Calculated properties

* adsorbate-free Cu₂O(111), ordered monolayer of the thiol C11H22S (R-SH → RS* + H*, R = undec-10-enyl, H* on a surface anion), 4.84 molecules/nm², 3 per cell: rev-vdW-DF2 (remark: this kind of calculation missed its lab check; such tilts were far too large; a non-stoichiometric surface may be more stable; the molecules pull a cation off the surface, and may etch it) mean tilt of the tails from the surface normal 31 degrees
* rock-salt TiN [Fm-3m], Cu on Ti's site: DFT-PBEsol (remark: not checked against measurements) change in formation energy at a hydrostatic volume change of -1.5% 10 meV, change in formation energy at a hydrostatic volume change of +1.5% -14 meV, change in formation energy at -2% biaxial strain in the (001) plane -19 meV, change in formation energy at +2% biaxial strain in the (001) plane -75 meV, change in formation energy at -1% strain under uniaxial stress along [100] -1 meV, change in formation energy at +1% strain under uniaxial stress along [100] -14 meV
* CO on am-HfO₂ with a surface OH concentration of 6.7×10¹⁴ cm⁻², undissociated, 0.84 molecules/nm²: r²SCAN+rVV10 (remark: one small patch, and a learned potential made the glass) deformation energy of the surface 0.05 eV, deformation energy of the adsorbate 0.00 eV, interaction energy of the deformed adsorbate and surface -0.53 eV, nonlocal dispersion term of the adsorption energy -0.18 eV, zero-point energy change on adsorption 0.05 eV, highest harmonic wavenumber of the adsorbate 2195 cm-1
* α-cristobalite SiO2(101) with 4.9 NH2 per nm², band of the Si-N stretch of NH2 bonded to Si (mixed with the motion of the slab's own bonds; one mode per cell) at the reacting site before the step N-H* + SiMe3(NMe2) → N-SiMe3* + HNMe2, 1.6 nm² cell: DFT-PBEsol (remark: not checked against measurements; one of several forms of this termination) infrared intensity (per cell, field normal to the surface) 44 km/mol
* InP, C interstitial: DD-RSH-CAM distance from the C atom to its nearest neighbour, P (charge +2) 1.60 Å, distance from the C atom to its nearest neighbour, P (charge +1) 1.74 Å, distance from the C atom to its nearest neighbour, P (charge 0) 1.70 Å
* gaseous RhCp(C4H6), name: (butadiene)(cyclopentadienyl)rhodium: PBE0-D3(BJ)//ωB97X-D3(BJ) (remark: not checked against measurements; the ion is at best metastable) adiabatic electron affinity -0.26 eV, anion vertical detachment energy 0.60 eV
* InGaZnO₄ [#10], indium–oxygen divacancy, ordered-cation model, In site coordinated by 6 O at 2.19 Å on average and O site by 3 In and 1 Zn at 2.12 Å on average, total magnetization 1 μB (q = +2) and 2 μB (q = +1), q = +1 in a metastable geometry: HISS (remark: one charge is never the lowest (negative U); this method missed its lab check) transition level above valence band (+2/+1) 3.73 eV, transition level below conduction band (+2/+1) 0.31 eV
* polar Pca2₁ phase of Hf₀.₅Zr₀.₅O₂ with 6.25 cat.% Al and compensating vacancies on 1.56% of O sites, epitaxially strained to the (111) plane of the polar phase at -1% biaxial strain, in its own lowest-energy orientation, single Hf₁₅Zr₁₅Al₂O₆₃ SQS: DFT (LDA) (remark: not checked against measurements) energy relative to the polar Pca21 film 0.0 meV per formula unit
* tetragonal (P42/nmc) ZrO₂:Y with Y at a cation-site fraction of 6.25% and compensating V_O at an O-site fraction of 1.56%, epitaxially strained to the (001) plane of the polar phase at +2% biaxial strain, in its own lowest-energy orientation, single Zr₃₀Y₂O₆₃ SQS: HSE06 on r²SCAN+rVV10 geometries (remark: not checked against measurements; the tetragonal cell is distorted, and is tetragonal only on average) calculated band gap (counting any defect levels) 5.6 eV
* rock salt Al0.67Sc0.33N with P on 8.33% of the anion sites, fully relaxed Al₃₂Sc₁₆P₄N₄₄ supercell, one special quasi-random structure: r²SCAN+rVV10 (remark: the same calculation in HSE06 missed its lab check) calculated band gap (counting any defect levels) 0.8 eV
* tetragonal (P42/nmc) Hf₀.₅Zr₀.₅O₂:Y with Y at a cation-site fraction of 18.8% and compensating V_O at an O-site fraction of 4.69%, fully relaxed Hf₁₃Zr₁₃Y₆O₆₁ supercell, one special quasi-random structure: r²SCAN+rVV10 (remark: this method missed its lab check; the polar phase is strongly distorted; a more distorted form of the stress-free polar phase is lower; the tetragonal cell is distorted, and is tetragonal only on average; nearer to cubic than to tetragonal) energy relative to the polar Pca21 phase -76.6 meV per formula unit
* gas-phase ion-pair formation e⁻ + InMe(OAc) → In(OAc)⁺ + CH3⁻ + e⁻: ωB97M-V//ωB97X-D3(BJ) (remark: not checked against measurements) thermochemical threshold energy at 0 K 9.50 eV
* bare NiAl(110), Si atom (in Cl3Si; bonded to 3 Cl, and to Ni of the surface) of reacted SiCl4 (split into Cl3Si (on Al and Ni) and Cl (on Al and Ni)), coverage 1.08 per nm²: r²SCAN ΔSCF on r²SCAN+rVV10 geometries (remark: not checked against measurements; other products may be lower) core-level Si 2p3/2 binding-energy shift (relative to Si bonded to 4 Cl in gaseous SiCl4, after adding the adsorbate-free surface's work function) -3.75 eV, initial-state part of the Si 2p3/2 shift (relative to Si bonded to 4 Cl in gaseous SiCl4, after adding the adsorbate-free surface's work function) -0.96 eV, final-state (screening) part of the Si 2p3/2 shift (relative to Si bonded to 4 Cl in gaseous SiCl4, after adding the adsorbate-free surface's work function) -2.79 eV
* β-Si3N4 [P63/m], Os on Si's site, net spin 1 μB at charge -3 and 2 μB at charge -4: DD-r²SCAN (remark: one charge is never the lowest (negative U); the spin is unsure; an unsure charge correction; such barriers missed their lab check, and real ones can be far lower) classical capture barrier from the configuration-coordinate curves (electron capture at charge -3) 0.08 eV, Marcus capture barrier (electron capture at charge -3) 0.09 eV
* amorphous oxide of Ga and Zn in the atomic ratio 1:5, O atom (bonded to 1 Ga and 3 Zn; 3.18 Å from the defect) at interstitial H (charge -1; as a hydroxyl; nearest metals Zn at 2.3 Å, Zn at 2.4 Å, Ga at 2.5 Å, Zn at 2.5 Å and Zn at 2.6 Å): LAK on r²SCAN geometries (remark: such values missed their lab check; a learned potential made the glass; it may ionize in a larger cell; metals trap two of the electrons, and in HSE06 such forms are almost never as stable as charge +1; includes a lasting rearrangement of the glass) quadrupole coupling C_Q of ¹⁷O -3.32 MHz
* SiN:H (amorphous, H content 20 at.%, model Si₄₄N₆₂H₂₆), reaction Si-N + CH3OH → Si-OCH3 + H-N of one molecule with one Si-N bond, mean from a sample of 3 typical bonds: rev-vdW-DF2 on r²SCAN+rVV10 geometries (remark: barely checked against measurements; the glass is a bond-switching model; probably about 0.2 eV too low, to judge by coupled cluster on molecules; many such bonds gave no path; at some sites the attacked bond doesn't fully break; a higher saddle may lie on the way; at some sites it includes the molecule's move from another atom, where it may react more easily) activation barrier (from the molecule's lowest state beside the bond) 1.76 eV